{"formula": "InGa3Al4Sb4As4", "sg": "P1", "xc": "hybrid DFT (HSE06)", "energy of mixing from InGa3Al4As8 and InGa3Al4Sb8 in the C2 structure [meV/atom]": 35.19}